According to r²SCAN, Sr4ZnCdAs4 (Cm) has a harmonic average of the effective mass of holes over crystal directions of 0.290 m₀.

At the GGA-PBEsol level, MgCa2N6C6O6 (R-3) shows a harmonic average of the effective mass of holes over crystal directions of 2.462 m₀, an arithmetic mean of the Voigt and Reuss shear moduli of 37.30 GPa, a Hill Young's modulus E_H of 95.38 GPa, a stiffness matrix element C11 of 211.0 GPa and a stiffness matrix element C12 of 51.80 GPa.

According to DFT-LDA, Al2InSbAs2 (P3m1) has a harmonic average of the effective mass of holes over crystal directions of 0.125 m₀, an arithmetic mean of the Voigt and Reuss shear moduli of 32.65 GPa, a Hill Young's modulus E_H of 83.60 GPa, a stiffness matrix element C11 of 112.6 GPa and a stiffness matrix element C12 of 41.14 GPa.

According to LMBJ, NaSbSSe (R3m) has a harmonic average of the effective mass of holes over crystal directions of 0.883 m₀.

According to r²SCAN, Fr2BaPbF6 (R3) (remark: doubtful) has a harmonic average of the effective mass of holes over crystal directions of 1.189 m₀.

According to MVS, MgGeSb2O8 (C2/m) (remark: doubtful) has a harmonic average of the effective mass of holes over crystal directions of 1.496 m₀.

According to MS-PBEl, SnGe2SiO8 (C2/m) has a harmonic average of the effective mass of holes over crystal directions of 1.379 m₀.

According to SOGGA, CdPbAgNaCl6 (R3) (remark: doubtful) has a harmonic average of the effective mass of holes over crystal directions of 4.702 m₀.

At the mTASK level, HgBeZn2S4 (R3m) shows a harmonic average of the effective mass of holes over crystal directions of 0.654 m₀.

According to r2SCAN+SOC, SnGa2S (I-42d) has a harmonic average of the effective mass of holes over crystal directions of 0.507 m₀.

According to PBEsol+U, BeZn3S2TeSe (Amm2) has a harmonic average of the effective mass of holes over crystal directions of 0.345 m₀.

At the EV93 level, Ga4TeSe2S (Pm) shows a harmonic average of the effective mass of holes over crystal directions of 0.402 m₀.

According to r²SCAN, Tl2KRbBrCl3 (Pm) (remark: doubtful) has a harmonic average of the effective mass of holes over crystal directions of 1.871 m₀.

According to TASK, ZnCd2S2Te (P3m1) has a harmonic average of the effective mass of holes over crystal directions of 0.364 m₀.

At the GLLB-SC level, ZnBeS2 (Pmn21) (remark: doubtful) shows a harmonic average of the effective mass of holes over crystal directions of 0.584 m₀.

According to GGA-PBEsol, CuAuRb2Se2 (C2/m) has a harmonic average of the effective mass of holes over crystal directions of 0.381 m₀, an arithmetic mean of the Voigt and Reuss shear moduli of 6.87 GPa, a Hill Young's modulus E_H of 18.11 GPa, a Poisson's ratio (Voigt–Reuss–Hill average) of 0.318 and an isotropic aggregate V_P of 2.297 km/s.